Computed values

zinc oxide (10-10) deposited on calcium sulfate (001) by r2SCAN+rVV10 → work of interfacial separation 0.605 J m⁻², smallest cross-interface atomic separation 2.05 Å, interface dipole (ID) 0.324 eV